First-principles data

At the SevenNet-0 (machine-learned potential) level, MgBi2HfO6 (space group R3, no. 146) (remark: without LO-TO splitting) shows a highest-frequency Γ mode without LO–TO splitting of 657 cm-1.

According to DFT-r2SCAN, YZn2Al3 (space group P6/mmm, no. 191) has a mass per unit volume of 4.649 g/cm3, a mean nearest-neighbor separation of 2.695 Å, a lattice parameter a of 5.478 Å, a unit-cell parameter c of 4.131 Å and a mean bond length between the Zn site and its 6 nearest neighbours of 2.601 Å.

At the DFT-r2SCAN level, SrGaScS4 (space group P4/nbm, no. 125) shows a hole conductivity effective mass (directional harmonic mean) of 1.526 m_0.

At the MS2 level, Al5N2PAs2 (space group R3m) (at 8 GPa) shows a computed bandgap energy of 0.00 eV.

At the PET-OMAD-S (machine-learned potential) level, hydrophilite (CaCl2) shows a formation energy of -2.45 eV/atom. In the lab, it shows a formation enthalpy of -190 kcal/mol, or -2.746 eV/atom.

According to PET-OMat-S (machine-learned potential), SrLiZn (space group P4/nmm) has a volume per atom of 27.7 Å3/atom.

At the PET-OMat-S+D3(BJ) (machine-learned potential) level, ordered LiIn0.5Ga0.5S1.5Se0.5 (space group P1, no. 1) shows a volume per atom of 21.6 Å3/atom.

According to PBEsol+DMFT, Mn2FePb (space group P4/mmm, no. 123) has a largest long-lived d-shell local moment in the paramagnetic state of 3.035 μB and a max. d-shell μ_inst of 3.312 μB.

According to DFT-PBEsol, GaAl6P7 (space group I-4m2, no. 119) (remark: doubtful) has a CBM effective mass of 0.33 m_0.

According to SCAN, AgBa2ReO6 (space group Fm-3m, no. 225) (remark: doubtful) has a hole conductivity effective mass (directional harmonic mean) of 0.638 m_0.

According to DFT-PBEsol, NiSiP2 (space group P-4m2, no. 115) has a density of states within about 0.2 eV of the Fermi energy of 0.393 states/eV per atom, a ⟨vF⟩ of 5.293 10⁵ m/s, a VRH shear modulus G of 40.90 GPa, a Young's modulus E in the Hill approximation of 110.0 GPa, a stiffness matrix element C11 of 170.7 GPa and a stiffness matrix element C12 of 62.56 GPa.

According to rMGGAC, RbTaF3 (space group Pm-3m) (-0.75% biaxial strain in the (001) plane) has a density of states within about 0.2 eV of the Fermi energy of 1.098 states/eV per atom.

According to DFT-PBEsol, VRhGa (space group I4mm, no. 107) has a lowest q = 0 optical phonon frequency ν_opt (minus sign if imaginary) of 175.4 cm-1, a phonon-induced electrical resistivity parallel to the basal plane at 300 K of 44.14 uOhm cm, a phonon-limited resistivity along the c axis at 300 K of 38.29 uOhm cm, an electron-phonon coupling strength λ of 0.592 and an electron mean free path (EMFP) at 300 K of 4.205 nm.

According to DFT-HSE06, BeHg3S4 (space group I-42m) (+1% biaxial strain in the (001) plane, other dimensions held) has a mean nearest-neighbor separation of 2.306 Å, a smallest first-neighbour distance of mercury of 2.566 Å and a d_max from Hg to its first coordination shell of 2.596 Å.

According to DFT-r2SCAN, Al5N2P2Sb (space group R3m, no. 160) (+2.25% uniaxial strain along [11-20]) (remark: doubtful) has an elastic strain energy of 1.419 meV atom⁻¹.

At the PET-MAD-S 1.6 (machine-learned potential) level, HfSnO4 (space group Cmmm) (at 6 GPa) shows a lowest q = 0 optical phonon frequency ν_opt (minus sign if imaginary) of 98.71 cm-1, a lattice thermal conductivity at 300 K, averaged over x, y and z of 32.33 W m⁻¹ K⁻¹ and a directionally averaged lattice thermal conductivity at 300 K without isotope scattering of 32.95 W m⁻¹ K⁻¹.

According to optB88-vdW+SOC, La2CoNiO6 (space group R-3) has a density of states within about 0.2 eV of the Fermi energy of 0.637 states/eV per atom, a highest spin moment of any atom of 0.966 μB and a maximum on-site orbital magnetic moment (absolute value) of 0.074 μB.

According to DFT-PBEsol, NaBeAs (space group P-6m2, no. 187) has a formation energy of -0.35 eV/atom.

At the DFT-HSE06 level, La2Rh3Ge (space group R-3m) (-4.5% biaxial strain in the (0001) plane, other dimensions held) shows a lowest q = 0 optical phonon frequency ν_opt (minus sign if imaginary) of 88.57 cm-1.

According to PBE0-1/3, Cd4Mg2STe5 (space group P3m1) has a computed bandgap energy of 2.89 eV.

At the SevenNet-l3i5+D3(BJ) (machine-learned potential) level, La3NOS2 (space group C2/m, no. 12) (remark: without LO-TO splitting) shows a highest-frequency Γ mode without LO–TO splitting of 553 cm-1.

According to BEEF-vdW, Ag2Al (space group Cm, no. 8) has a formation energy of -0.02 eV/atom.

At the DFT-HSE06 level, Rb2NaAgTiSe4 (space group C222, no. 21) (at 4 GPa) shows a computed smallest direct gap of 2.131 eV.

According to vdW-DF-cx, Sr2LaNbO6 (space group C2/m, no. 12) (remark: doubtful: it includes the strain energy of another functional's geometry) has a formation energy of -3.29 eV/atom.

At the DFT-HSE06 level, RhPdZnAl (space group P4mm, no. 99) (+3% uniaxial strain along [110]) shows a density of states within about 0.2 eV of the Fermi energy of 0.213 states/eV per atom, a ⟨vF⟩ of 8.216 10⁵ m/s, an elastic strain energy of 8.879 meV atom⁻¹ and a tension-positive uniaxial stress of 6.836 GPa.

At the PET-OMat-S (machine-learned potential) level, Nb2CSb (space group R-3m, no. 166) shows an incompressibility of 157 GPa.

At the AM05 level, MgTe (space group Pmmn, no. 59) shows a computed smallest direct gap of 2.359 eV. Experiment gives MgTe (zincblende, F-43m) a band gap of 3.4 eV (direct, low temperature).

According to DFT-HSE06, FeCu2Ga4 (space group I4/mmm, no. 139) (-3% biaxial strain in the (100) plane, other dimensions held) (remark: without LO-TO splitting) has a highest-frequency Γ mode without LO–TO splitting of 336 cm-1.

At the DFT-r2SCAN level, MgCd3SeTe3 (space group R3m) shows a lattice parameter a of 4.535 Å, a unit-cell parameter c of 44.49 Å, a mass per unit volume of 5.175 g/cm3 and a mean nearest-neighbor separation of 2.759 Å.

At the DFT-PBEsol level, Ca3W2N6 (space group I4/mmm, no. 139) (-1.2% biaxial strain in the (001) plane) (remark: without LO-TO splitting) shows a highest-frequency Γ mode without LO–TO splitting of 913 cm-1.

At the PET-MAD-S 1.6 (machine-learned potential) level, PbAg2S2 (space group P-3m1) shows a lowest q = 0 optical phonon frequency ν_opt (minus sign if imaginary) of 46.78 cm-1.

According to rigid-ion Morse (force field), ordered Mg0.6Zn0.4O (space group I4/mmm, no. 139) (at 3 GPa) has a volume per atom of 9.2 Å3/atom.